Compound; Symmetry; System; Method; Result
B19 MoPt; -; molybdenum 3d core state, reference: molybdenum, in space group 229; DFT-r2SCAN; "core-electron binding energy (CEBE) measured from the Fermi level 227.86 eV; BE shift -0.04 eV; initial-state contribution to the core-level shift 0.17 eV; core-hole screening contribution to the binding energy shift -0.20 eV"
Ca2Pd3Ge; R-3m; germanium 3d5/2 core state; DFT-HSE06; core-electron binding energy (CEBE) measured from the Fermi level 28.71 eV
L10 FePt; P4/mmm; Pt 4f core level, reference: platinum, in space group 225; DFT-r2SCAN; "core-electron binding energy (CEBE) measured from the Fermi level 71.75 eV; BE shift 0.68 eV; initial-state contribution to the core-level shift 0.17 eV; core-hole screening contribution to the binding energy shift 0.51 eV"
WAl4; Cm; tungsten 4f7/2 core state; DFT-HSE06; core-electron binding energy (CEBE) measured from the Fermi level 30.00 eV
lanthanum ditelluride; Pma2; tellurium 3d core state, reference: NiTe2, in space group 164; DFT-r2SCAN; "core-electron binding energy (CEBE) measured from the Fermi level 572.50 eV; BE shift -0.12 eV; initial-state contribution to the core-level shift -0.65 eV; core-hole screening contribution to the binding energy shift 0.54 eV"
SrCa2Sn9; P4/mmm; strontium 3d core state, reference: strontium, in space group 225; DFT-r2SCAN; "core-electron binding energy (CEBE) measured from the Fermi level 132.90 eV; BE shift -1.30 eV; initial-state contribution to the core-level shift -1.40 eV; core-hole screening contribution to the binding energy shift 0.10 eV"
Gd6BiO12; R-3; bismuth 4f core state, reference: bismuth, in space group 166; DFT-r2SCAN; "core-electron binding energy (CEBE) measured from the Fermi level 156.40 eV; BE shift -0.60 eV; initial-state contribution to the core-level shift -1.40 eV; core-hole screening contribution to the binding energy shift 0.80 eV"
W2B; I4/mcm; B 1s core level, reference: ZrB2, in space group 191; DFT-r2SCAN; "core-electron binding energy (CEBE) measured from the Fermi level 188.36 eV; BE shift 0.46 eV; initial-state contribution to the core-level shift 0.66 eV; core-hole screening contribution to the binding energy shift -0.20 eV"
ZrBi; Cmcm; Bi 4f core level, reference: bismuth, in space group 166; DFT-r2SCAN; "core-electron binding energy (CEBE) measured from the Fermi level 156.37 eV; BE shift -0.63 eV; initial-state contribution to the core-level shift -0.52 eV; core-hole screening contribution to the binding energy shift -0.11 eV"
indium monobismuthide; P4/nmm; indium 3d core state, reference: indium, in space group 139; DFT-r2SCAN; "core-electron binding energy (CEBE) measured from the Fermi level 443.84 eV; BE shift -0.06 eV; initial-state contribution to the core-level shift -0.15 eV; core-hole screening contribution to the binding energy shift 0.09 eV"
CaMn3V4O12; C2/m; manganese 2p core state, reference: ferromagnetic MnP, in space group 62; DFT-r2SCAN; "core-electron binding energy (CEBE) measured from the Fermi level 639.82 eV; BE shift 1.12 eV; initial-state contribution to the core-level shift 0.56 eV; core-hole screening contribution to the binding energy shift 0.55 eV"
Rb2Sc2InTe6; C2/m; rubidium 3d core state, reference: rubidium, in space group 229; DFT-r2SCAN; "core-electron binding energy (CEBE) measured from the Fermi level 110.18 eV; BE shift -1.82 eV; initial-state contribution to the core-level shift -2.31 eV; core-hole screening contribution to the binding energy shift 0.49 eV"
Y2B5; P21/c; B 1s core level, reference: ZrB2, in space group 191; DFT-r2SCAN; "core-electron binding energy (CEBE) measured from the Fermi level 187.24 eV; BE shift -0.66 eV; initial-state contribution to the core-level shift -0.66 eV; core-hole screening contribution to the binding energy shift -0.01 eV"
Ir3Si; I4/mcm; silicon 2p core state, reference: silicon, in space group 227; DFT-r2SCAN; "core-electron binding energy (CEBE) measured from the Fermi level 99.81 eV; BE shift 1.02 eV; initial-state contribution to the core-level shift 1.07 eV; core-hole screening contribution to the binding energy shift -0.05 eV"
orthorhombic MoRuP; -; ruthenium 3d core state, reference: ruthenium, in space group 194; DFT-r2SCAN; "core-electron binding energy (CEBE) measured from the Fermi level 279.80 eV; BE shift -0.20 eV; initial-state contribution to the core-level shift -0.45 eV; core-hole screening contribution to the binding energy shift 0.24 eV"
CaFeNiAs2; I-4m2; arsenic 3d core state, reference: arsenic, in space group 166; DFT-r2SCAN; "core-electron binding energy (CEBE) measured from the Fermi level 40.61 eV; BE shift -1.09 eV; initial-state contribution to the core-level shift -0.92 eV; core-hole screening contribution to the binding energy shift -0.18 eV"
Ba2IrO4; I4/mmm; barium 3d core state, reference: barium, in space group 229; DFT-r2SCAN; "core-electron binding energy (CEBE) measured from the Fermi level 778.85 eV; BE shift -1.65 eV; initial-state contribution to the core-level shift -2.90 eV; core-hole screening contribution to the binding energy shift 1.25 eV"
Ti4GeSi7; P-1; silicon 2p core state, reference: silicon, in space group 227; DFT-r2SCAN; "core-electron binding energy (CEBE) measured from the Fermi level 99.22 eV; BE shift 0.43 eV; initial-state contribution to the core-level shift 0.81 eV; core-hole screening contribution to the binding energy shift -0.37 eV"
Ta4AlC3; P63/mmc; Ta 4f core level, reference: tantalum, in space group 229; DFT-r2SCAN; "core-electron binding energy (CEBE) measured from the Fermi level 23.41 eV; BE shift 1.81 eV; initial-state contribution to the core-level shift 1.67 eV; core-hole screening contribution to the binding energy shift 0.14 eV"
orthorhombic dichromium boride; -; boron 1s core state, reference: ZrB2, in space group 191; DFT-r2SCAN; "core-electron binding energy (CEBE) measured from the Fermi level 187.40 eV; BE shift -0.50 eV; initial-state contribution to the core-level shift -0.28 eV; core-hole screening contribution to the binding energy shift -0.22 eV"
C15 CaPd2; Fd-3m; calcium 2p core state, reference: calcium, in space group 225; DFT-r2SCAN; "core-electron binding energy (CEBE) measured from the Fermi level 345.69 eV; BE shift -0.51 eV; initial-state contribution to the core-level shift -1.10 eV; core-hole screening contribution to the binding energy shift 0.59 eV"
α-diplatinum silicide; -; platinum 4f7/2 core state; DFT-HSE06; core-electron binding energy (CEBE) measured from the Fermi level 71.26 eV
Zr3Te; I-4; tellurium 3d5/2 core state; DFT-HSE06; core-electron binding energy (CEBE) measured from the Fermi level 570.91 eV
Hf2Pd; I4/mmm; hafnium 4f core state, reference: hafnium, in space group 194; DFT-r2SCAN; "core-electron binding energy (CEBE) measured from the Fermi level 14.19 eV; BE shift -0.01 eV; initial-state contribution to the core-level shift -0.08 eV; core-hole screening contribution to the binding energy shift 0.06 eV"